With r2SCAN, we obtain for LaGdZr2O7 (Imma) a heat of formation of -3.77 eV atom⁻¹.